First-principles data

r²SCAN+U run on ZnCo₃(P₂O₇)₂ in P2₁/c, monoclinic finished: electron density-of-states effective mass = 25 m_0, effective conduction band density of states (300 K) = 3.2e+21 cm⁻³, energy distance to the next-lowest conduction band with the same spin orientation = 0.40 eV, density of states effective mass of holes = 18 m_0, effective valence band density of states (300 K) = 2e+21 cm⁻³, energy offset ΔE to the next same-spin valence band = 0.10 eV
DFT-r2SCAN run on NaAuP₂ in C2/c, monoclinic finished: EFG tensor eigenvalue V_zz for Na = 0.67 ×10²¹ V/m², sodium electric field gradient (EFG) asymmetry parameter = 0.20, Na NQCC (absolute value) = 1.69 MHz, maximum sodium nuclear quadrupole resonance (NQR) frequency = 0.852 MHz, EFG tensor eigenvalue V_zz for P = -8.53 ×10²¹ V/m², phosphorus electric field gradient (EFG) asymmetry parameter = 0.69
DFT-r2SCAN run on Ti₄In₅Al₂ in P2/m, monoclinic finished: EFG tensor eigenvalue V_zz for Al = -1.36 ×10²¹ V/m², aluminum electric field gradient (EFG) asymmetry parameter = 0.45, Al NQCC (absolute value) = 4.84 MHz, maximum aluminum nuclear quadrupole resonance (NQR) frequency = 1.40 MHz
r²SCAN+rVV10 run on CsBiCdCl₆ in P312, trigonal finished: Bi NQCC (absolute value) = 8.47 MHz, maximum bismuth nuclear quadrupole resonance (NQR) frequency = 1.41 MHz, EFG tensor eigenvalue V_zz for Cd = -0.40 ×10²¹ V/m², cadmium electric field gradient (EFG) asymmetry parameter = 0.00, EFG tensor eigenvalue V_zz for Cl = -8.09 ×10²¹ V/m², chlorine electric field gradient (EFG) asymmetry parameter = 0.70
DFT-r2SCAN run on ZrNbCo in Fddd, orthorhombic finished: mean atomic volume = 16.6 Å^3/atom
DFT-r2SCAN run on Co₂GeP in P2₁/c, monoclinic finished: mean atomic volume = 11.9 Å^3/atom
r²SCAN+rVV10 run on La₇SbS₅ in Cmcm, orthorhombic finished: electronic density of states N(E_F) with SO coupling = 0.60 per eV per atom
DFT-r2SCAN run on Y8Ru in P-62m, 99Ru Mössbauer spectrum finished: Ru IS vs. Ru metal = 0.15 mm/s, electric quadrupole interaction parameter eQV_zz for ruthenium = 0.18 mm/s, EFG tensor eigenvalue V_zz for Ru = 2.38 ×10²¹ V/m², ruthenium electric field gradient (EFG) asymmetry parameter = 0.28
DFT-r2SCAN run on Ra2Ti6O11N2 in Cm finished: theoretical lowest direct energy gap with spin–orbit effects = 2.28 eV
DFT-r2SCAN run on Ru2AuAl3 in P4/mmm finished: bulk modulus B = 192 GPa
DFT-r2SCAN run on Cs4Cd2PbSn in Amm2 finished: Cd–Sn nearest-neighbor distance = 2.78 angstrom, Cd–Pb nearest-neighbor distance = 2.84 angstrom, nearest-neighbour Cs–Cs distance = 4.05 angstrom
DFT-r2SCAN run on Ra₂Cu₂NpS₅ in C2/m, monoclinic finished: mean atomic volume = 24.4 Å^3/atom
r²SCAN+rVV10 run on C₁₂H₆CdF₂N₂O₄ in C2/c, monoclinic finished: bandgap pressure coefficient α_P = -49.0 meV/GPa, theoretical hydrostatic deformation potential of the gap (dE_g/dlnV) = 0.93 eV, theoretical rate of change of the minimum vertical gap with the natural logarithm of volume = 0.57 eV, bulk modulus B = 19.0 GPa
r²SCAN+U run on Mg₆MnVO₈ in P4/mmm, tetragonal finished: bulk modulus B = 168 GPa
DFT-r2SCAN run on Ni₂PdGa in P4/mmm, tetragonal finished: plasma energy = 4.35 eV, Fermi velocity v_F (rms) = 4.05 ×10⁵ m/s, ρ_0 × λ = 12.0 ×10⁻¹⁶ Ω m², minimum plasma frequency = 4.07 eV, maximum plasma frequency = 4.48 eV, ρλ product along the best axis = 11.6 ×10⁻¹⁶ Ω m²
DFT-r2SCAN run on LaAgAuAl₂ in I4̄m2, tetragonal finished: G-modulus = 34.6 GPa, E = 91.9 GPa, Poisson ratio (ν) = 0.33, calculated density = 7.78 g/cc, bulk modulus B = 89.3 GPa, universal anisotropy index (5G_V/G_R + K_V/K_R − 6) = 0.31
DFT-r2SCAN run on SrZn2O3 in Immm finished: Zn NQCC (absolute value) = 8.20 MHz, maximum zinc nuclear quadrupole resonance (NQR) frequency = 2.30 MHz
r²SCAN shifted to the HSE06 gap run on ordered Sn₀.₇₅Ge₀.₂₅O₂ in Immm, orthorhombic finished: zero-frequency electronic refractive index = 1.94, ε_inf = 3.77, optical constant n at 589 nm = 1.98, long-wavelength birefringence = 0.081, birefringence Δn at 589 nm = 0.075, Abbe number (ν_d) = 32
r²SCAN shifted to the HSE06 gap run on paraelastic neodymium pentaphosphate (remark: 4f levels left out) finished: E_onset (direct absorption, α = 1/μm) = 8.12 eV, theoretical blueshift of the absorption onset from the bandgap = 0.62 eV, E_onset (direct absorption, α = 10/μm) = 8.59 eV, absorption coefficient at 589 nm from direct transitions = 0.00 per μm, ideal solar conversion efficiency of a 0.5 micron thick PV cell without phonon-assisted absorption = 0.0 %
r²SCAN+rVV10 run on Nb3AtBr7 in P3m1 finished: EFG tensor eigenvalue V_zz for Nb = -3.52 ×10²¹ V/m², niobium electric field gradient (EFG) asymmetry parameter = 0.94, Nb NQCC (absolute value) = 27.2 MHz, maximum niobium nuclear quadrupole resonance (NQR) frequency = 4.20 MHz, EFG tensor eigenvalue V_zz for At = 44.7 ×10²¹ V/m², astatine electric field gradient (EFG) asymmetry parameter = 0.00
DFT-r2SCAN run on LaPt₄Si in Cmcm, orthorhombic finished: formation enthalpy = -0.95 eV/atom
r²SCAN + spin-orbit coupling run on Cs₂KNbTe₄ in I4̄2m, tetragonal finished: spin-orbit split-off energy = 0.40 eV, valence-band spin splitting = 0.00 meV, valence-band spin-splitting constant = 0.10 eV Å, conduction-electron spin splitting = 0.00 meV, spin-splitting parameter α of the conduction band = 0.06 eV Å
r²SCAN+U run on CaCo₂(PO₄)₂ in C2/c, monoclinic finished: energy above the convex hull = 6 meV/atom, calculated density = 3.66 g/cc
r²SCAN+rVV10 run on CsGdS₂ in R3̄m, rhombohedral finished: maximum local spin magnetic moment μ_spin within a sphere = 6.97 μB